DFT results

crystal	system	functional	remark	ICOHP_avg,before of retained W–W back bonds for surface W that ends up bonded to 1 added F [eV]	⟨ICOHP⟩ of intact W–W backbonds, after modification, surface W with 1 added F [eV]
W(110) slab, initially bare, with F surface coverage of 1.2 atoms per square nanometre	0.85 nm² cell	r²SCAN+rVV10	from a provisional projection	-2.60	-2.39